Calculated properties

Q: What does r2SCAN meta-GGA give for Co₂Yb₂SiC (space group Immm)?
A: The states at Fermi level with spin-orbit coupling is 1.74 per eV per atom.

Q: What does r²SCAN+rVV10 give for copper gold iodide (CuAuI₂) (space group Pm)?
A: The nearest neighbours (Cu–I) is 2.58 Å and the nearest neighbours (Cu–Au) is 2.66 Å.

Task: estimate the r2SCAN meta-GGA result for Ti₂Rh₃Pd₃ intermetallic (space group Pmmm).
Answer: colour CIELAB (L*) 85, colour CIELAB (a*) -2, colour CIELAB (b*) -1 and colour CIELAB (C*) 2

Q: What does r²SCAN+rVV10 give for rubidium palladium protactinium telluride (RbPdPaTe₃) (space group Cmcm)?
A: The volume is 32.0 Å³ per atom.

Task: estimate the r2SCAN meta-GGA result for MgAg₂ intermetallic (space group I4/mmm).
Answer: field gradient Vzz (Mg) 0.25 ×10²¹ V/m², field gradient's asymmetry (Mg) 0.00, quadrupole coupling size (Mg) 1.19 MHz, highest NQR line (Mg) 0.357 MHz, field gradient Vzz (Ag) -1.87 ×10²¹ V/m² and field gradient's asymmetry (Ag) 0.00

Task: estimate the r2SCAN meta-GGA result for YPdCu₂Ga₄ intermetallic (space group R3̄m).
Answer: plasma frequency 5.26 eV, rms Fermi velocity 7.19 ×10⁵ m/s, resistivity times mean free path 13.3 ×10⁻¹⁶ Ω m², lowest plasma frequency 3.55 eV, highest plasma frequency 5.94 eV and resistivity times mean free path along best axis 10.7 ×10⁻¹⁶ Ω m²

Q: What does r²SCAN+rVV10 give for cesium copper selenide (Cs₂CuSe₂) (space group C2/m)?
A: The nearest neighbours (Cu–Se) is 2.27 Å and the nearest neighbours (Cs–Se) is 3.63 Å.

Task: estimate the r2SCAN meta-GGA result for yttrium copper gold germanide (Y₂Cu₃AuGe₄) (space group P4̄m2).
Answer: mean Bader basin volume (Y) 15.9 Å³, mean Bader basin volume (Cu) 14.7 Å³, mean Bader basin volume (Au) 22.3 Å³ and mean Bader basin volume (Ge) 19.2 Å³

Task: estimate the HSE06 hybrid DFT result for C₂H₄F₂O₆Pb₂S₂ (space group C2/c).
Answer: calculated least direct gap 5.85 eV, calculated band gap with spin-orbit coupling 5.26 eV and calculated least direct gap with spin-orbit coupling 5.30 eV

Q: What does r2SCAN meta-GGA give for CuBi₂AgO₂S₂ (space group P4̄m2)?
A: The volume is 17.0 Å³ per atom.

Task: estimate the r2SCAN meta-GGA result for Zr3Ru4In (space group R-3m).
Answer: calculated band gap 0.00 eV

Task: estimate the r²SCAN+rVV10 result for mercury niobium bromide (HgNbBr₆) (space group C2/m).
Answer: calculated band gap 1.05 eV